rev-vdW-DF2//r2SCAN+rVV10 predicts that the reaction Ru(tmm)(CO)3 → Ru(tmm)(CO)2* + CO* (Ru(tmm)(CO)3 = tricarbonyl(trimethylenemethane)ruthenium) at a full inhibitor layer of 1-octanethiol (bound by OctSH → C8H17S* + ½ H2; 5.7 per nm²), less one molecule per cell, on clean Ru(0001) (surface cell area 1.57 nm²) (remark: not checked against measurements; the inhibitors move aside, over an unknown barrier; the reference layer relaxed to a lower form) has a reaction energy to the adsorbed products, relative to the separated reactants of -0.94 eV.
transition-state theory on ωB97M-V//r2SCAN+rVV10 gives the reaction [C2H5S2]* + HfCl4 → Cl* + [C2H5S2]HfCl3 at a full inhibitor layer of 1,2-ethanedithiol (bound by ethanedithiol + OH* → C2H5S2* + H2O; 3.3 per nm²) on a-HfO2 with an OH site density of 6.7 sites/nm² (10 Pa gas pressure, 1.19 nm² cell) (remark: not checked against measurements; one patch of a glass that a learned potential made; the separated products may be too high; with estimated vibrations) an Ea for desorption of the gaseous product (Arrhenius, 250 °C) of 1.46 eV and a lg(k_des/s⁻¹) for gaseous product desorption, T = 250 °C of 6.1.
transition-state theory on optB88-vdW//r2SCAN+rVV10 predicts that Mo(CO)6 adsorbed on a full inhibitor layer of ethanol (bound by EtOH → C2H5O* + ½ H2; 6.7 per nm²), less one molecule per cell, on clean TiN (100) facet (surface cell area 1.78 nm²) (remark: not checked against measurements; with estimated vibrations) has an activation energy of non-dissociative desorption at 250 °C (Arrhenius) of 0.59 eV, a lg(k_des/s⁻¹), molecular desorption, T = 150 °C of 9.3, a lg(k_des/s⁻¹), molecular desorption, T = 250 °C of 10.7 and a lg(k_des/s⁻¹), molecular desorption, T = 350 °C of 11.6.
optB88-vdW//r2SCAN+rVV10 predicts that the reaction O-H* + MoO2Cl2 → O-MoO2Cl* + HCl at a full inhibitor layer of ethanol (bound by EtOH + OH* → C2H5O* + H2O; 3.4 per nm²), less one molecule per cell, on Mo native oxide, modeled as a-MoO3 with 4.1 OH/nm² (surface cell area 1.46 nm²) (remark: not checked against measurements; from a constrained structure, not a true saddle; one patch of a glass that a learned potential made) has a ΔE‡ relative to the separated reactants of -0.23 eV, an Ea from the adsorbed state of 0.74 eV and a change in transition-state energy due to the inhibitor (inhibited − uninhibited, most favorable site on each) of -0.23 eV.
transition-state theory on rev-vdW-DF2//r2SCAN+rVV10 predicts that tetrakis(dimethylamido)hafnium adsorbed on adsorbate-free (010) face of NiSi (Miller indices referred to the Pnma cell with b shortest) (10 Pa gas pressure, 1.13 nm² cell) (remark: not checked against measurements; crowded by its periodic images; the slab has a lower form) has a log10 of the equilibrium fractional coverage by the intact molecule at 250 °C, ignoring reactions of 0.0.
rev-vdW-DF2//r2SCAN+rVV10 predicts that the reaction [C4H11O3Si]* + Ru(tmm)(CO)3 → [C4H11O3Si]Ru(tmm)(CO)2* + CO (Ru(tmm)(CO)3 = tricarbonyl(trimethylenemethane)ruthenium) at a full inhibitor layer of butyltrihydroxysilane (bound by Si(nBu)(OH)3 → SiC4H11O3* + ½ H2; 5.4 per nm²) on bare Cu(111) (1.48 nm² cell) (remark: not checked against measurements; from a constrained structure, not a true saddle; the reference layer relaxed to a lower form) has a ΔE‡ relative to the separated reactants of 6.28 eV and an Ea from the adsorbed state of 6.50 eV.
optB88-vdW//r2SCAN+rVV10 predicts that the reaction Ru(EtCp)2 → C14H17Ru* + H* (by C-H scission; Ru(EtCp)2 = bis(ethylcyclopentadienyl)ruthenium) at a full inhibitor layer of trimethoxy(propyl)silane (bound by Si(nPr)(OMe)3 → SiC6H15O3* + ½ H2; 1.4 per nm²), less one molecule per cell, on clean Co(0001) (surface cell area 1.47 nm²) (remark: not checked against measurements) has a reaction energy to the adsorbed products, relative to the separated reactants of -0.88 eV.
transition-state theory on HSE06-D3(BJ)//r2SCAN+rVV10 predicts that the reaction O-H* + Ru(cymene)(chd) → O-Ru(chd)(cymene·H)* (Ru(cymene)(chd) = (1,3-cyclohexadiene)(p-cymene)ruthenium) on hydroxylated m-ZrO2(-111), bridging OH coverage 4.5 nm⁻² (10 Pa gas pressure, 1.33 nm² cell) (remark: r2SCAN+rVV10 missed its lab check on sticking probabilities; a lower path may exist; with estimated vibrations) has a log10(k/s⁻¹) from the adsorbed state at 250 °C of -4.4.
ωB97M-V//r2SCAN+rVV10 gives the reaction Ru(dmpd)* + H2 → RuH(dmpd)* + H* (with that H on an atom that held the fragment) on β-Si3N4(0001) with 6.0 OH and 6.0 NH per nm², carrying the product of O-H* + Ru(dmpd)2 → O-Ru(dmpd)* + Hdmpd (surface cell area 1.50 nm²) (remark: not checked against measurements; the precursor's own reaction is doubtful; the slab has a lower form) an Ea from the adsorbed state of 0.84 eV, a ΔE‡ relative to the separated reactants of 0.58 eV and a reaction energy to the adsorbed products, relative to the separated reactants of 0.02 eV.
transition-state theory on r2SCAN+rVV10 gives the reaction Ru(dmbd)(CO)3 → Ru(dmbd)(CO)2* + CO (Ru(dmbd)(CO)3 = tricarbonyl(2,3-dimethylbutadiene)ruthenium) on amorphous Al2O3 surface with 7.2 F atoms per nm² (10 Pa gas pressure, 1.11 nm² cell) (remark: not checked against measurements; one patch of a glass that a learned potential made; the slab has a lower form) an Ea for desorption of the gaseous product (Arrhenius, 250 °C) of 0.11 eV, a log10 A (s⁻¹) for desorption of the gaseous product at 250 °C of 13.9 and a lg(k_des/s⁻¹) for gaseous product desorption, T = 250 °C of 12.9.
transition-state theory on r2SCAN+rVV10 gives the reaction MoO2Cl2 → MoO2Cl* + Cl* at a full inhibitor layer of aniline (bound by aniline → aniline*; 1.3 per nm²) on clean Ir(111) (10 Pa gas pressure, 1.59 nm² cell) (remark: not checked against measurements; the product can fall back, so it assumes a further step that takes 1 s; with estimated vibrations) a common logarithm of the net per-site reaction rate in s⁻¹ at 250 °C, competition from other reactions ignored of 2.0, a common logarithm of the net per-site reaction rate in s⁻¹ at 400 °C, competition from other reactions ignored of 1.7 and a common logarithm of the net per-site reaction rate in s⁻¹ at 550 °C, competition from other reactions ignored of 1.5.
transition-state theory on rev-vdW-DF2//r2SCAN+rVV10 predicts that WOCl4 adsorbed on a full inhibitor layer of aniline (bound by aniline → C6H6N* + ½ H2; 2.7 per nm²) on clean W(110) (10 Pa gas pressure, 1.48 nm² cell) (remark: not checked against measurements; each molecule is taken to wait as the bound ion; the adsorbed precursor is ionized, so this holds only at about one per cell; with estimated vibrations) has a log10 of the equilibrium fractional coverage by the intact molecule at 400 °C, ignoring reactions of -1.5.
r2SCAN+rVV10 predicts that the reaction MoCl5 → MoCl4* + Cl* at a full inhibitor layer of butanethiol (bound by BuSH + OH* → C4H9S* + H2O; 3.1 per nm²), less one molecule per cell, on a-Ta2O5 with an OH site density of 4.7 sites/nm² (surface cell area 1.27 nm²) (remark: not checked against measurements; in the adsorbed product the ligand only bridges to the surface; one patch of a glass that a learned potential made; other bonds change too; the inhibitors move aside, over an unknown barrier; the slab has a lower form) has a reaction energy to the adsorbed products, relative to the separated reactants of -1.77 eV.
r2SCAN+rVV10 gives the reaction N-H* + MoO2Cl2 → N-MoO2Cl* + HCl on Si(100)-(2×1), with one NH2 and one H on each dimer, and every NH2 on the same side of the row (1.18 nm² cell) (remark: not checked against measurements; the adsorbed by-product has given its proton to another atom) a reaction energy to the adsorbed products, relative to the separated reactants of -0.92 eV and a desorption energy of the gaseous by-product of 0.90 eV.
RPBE//r2SCAN+rVV10 predicts that the reaction C2H3O2* → CH3* + CO2 at a full inhibitor layer of acetic acid (bound by AcOH → C2H3O2* + ½ H2; 7.2 per nm²) on clean Pt(111) (surface cell area 1.67 nm²) (remark: r2SCAN+rVV10 missed its lab check on layers' densities and losses) has an energy of reaction to the adsorbed products of -0.32 eV, a reaction energy with products at infinite separation of -0.52 eV and a desorption energy of the gaseous by-product of -0.20 eV.
r2SCAN+rVV10 gives the reaction Si-H* + HfCp(NMe2)3 → Si-NMe2* + HfH(C5H5)(NMe2)2 (HfCp(NMe2)3 = (cyclopentadienyl)tris(dimethylamido)hafnium) on Si-H-terminated α-cristobalite SiO2(101) (4.9 groups/nm²) (surface cell area 1.63 nm²) a QTAIM charge of the reacting Si atom at the transition state of 3.29 e, a QTAIM charge of the reacting H atom at the transition state of -0.57 e, a QTAIM charge of the reacting Hf atom at the transition state of 2.32 e and a QTAIM charge of the reacting N atom at the transition state of -1.49 e.